DFT results

| Crystal | Space group | Case | Method | Remark | Result |
|---|---|---|---|---|---|
| Hf1 Sn2 | - | (0001)-cut slab, t ≈ 13 Å, outermost Sn atoms replaced with Pb | DFT (PBEsol) | - | work function 3.83 eV |
| MgSiN2 | P3m1 | (11-20) surface, 6.2 Å film | HSE06@PBE | - | ionization energy 5.86 eV |
| Mo1 S5 Se1 W2 | Cm | ultrathin sheet, 2 monolayers | HSE06@PBE | - | theoretical smallest direct gap 1.791 eV |
| Hf3 S5 Se1 | P31m | - | DFT (PBE) | - | electron effective mass 0.54 electron masses |
| Al3 As2 Ga2 P3(010) surface | Cm | 3.9 Å thick film | DFT (PBE) | doubtful: it includes the strain energy of another functional's geometry | surface energy 0.63 J/m² |
| Cu3Au-type HfIr₃ | - | - | r2SCAN meta-GGA | - | density of states within about 0.2 eV of the Fermi level 0.620 states/eV per atom; mean Fermi velocity 5.269 10⁵ m/s |
| SrI2 | Pnma | Te substituting for I (3-fold site), 1 in 16 | DFT (PBE) | - | net spin moment of the cell 1 μB |
| C1 Hf4 N1(010) surface | Cmmm | 15.2 Å thick film | r²SCAN+rVV10 | - | work function 3.58 eV |